First-principles data

Compound  Symmetry  System  Functional  Maximum PF/τ at 300 K with a Seebeck coefficient of at least 100 μV/K in magnitude [×10¹⁰ W/(m K² s)]  Maximum PF/τ at 600 K with a Seebeck coefficient of at least 100 μV/K in magnitude [×10¹⁰ W/(m K² s)]  Maximum PF/τ at 900 K with a Seebeck coefficient of at least 100 μV/K in magnitude [×10¹⁰ W/(m K² s)]
CaGeSe2  Pm  holes  HSE06 + spin-orbit coupling  4.5  25  53